DFT results

According to hybrid DFT (HSE06), 1T-manganese diselenide has a total magnetic moment per atom of 1.00 μB per atom. In experiments on MnSe2 (P-3m1), the saturation moment per atom is 1.3 μB (monolayer, film, approximate, MBE-grown on GaSe-seeded GaAs).